Computed values

amorphous Ga-Zn oxide (Ga:Zn = 1:5), O atom (neighbours Ga at 1.89 Å (which has 4 O), Zn at 1.92 Å (3 O), Zn at 2.06 Å (4 O), Zn at 2.29 Å (4 O); 2.72 Å from the defect) at an O vacancy (charge +2; the missing O was bonded to 1 Ga and 3 Zn; nearest metals Zn at 2.0 Å, Zn at 2.4 Å, Zn at 2.6 Å, Ga at 2.6 Å and Zn at 3.0 Å) by HSE06 ΔSCF on r2SCAN geometries (remark: not checked against measurements; a learned potential made the glass; without the cell's charged background, about 0.2 eV higher per unit of positive charge) -> O 1s chemical shift in binding energy, referenced to the average of all O sites in the defect-free film 0.52 eV
SrZrO3 (perovskite, 8 f.u.) with 1 N-for-O and 1 F-for-O substitutions, lowest arrangement found, stress-free, space group P1, pseudocubic axes a ≤ b ≤ c, single domain at 0 K and fixed strain by PBEsol (remark: not checked against measurements; the cell is polar, so this may be a frozen ferroelectric's response) -> dielectric constant along a between fields of ±1 MV/cm 36.4, induced polarization along the a axis at 1 MV/cm for the stiffer field polarity 3.12 μC/cm2, energy storage density at 1 MV/cm along the a axis, in the stiffer sense 1.55 J/cm³, induced polarization along the a axis at 1 MV/cm for the softer field polarity 3.15 μC/cm2, energy storage density (ESD) at 1 MV/cm in the softer of the ±a directions 1.57 J/cm³